Computed values

formula; space group; method; bulk modulus K [GPa]
Ba₃Si₂O₇; C2/c, monoclinic; r²SCAN; 70
TiGa₂Li₂GeO₈; P222₁, orthorhombic; r²SCAN; 145
MgGeTa₂Mo₂O₁₂; Cmmm, orthorhombic; r²SCAN+rVV10; 238
NiBaSi; P2₁3, cubic; r²SCAN; 67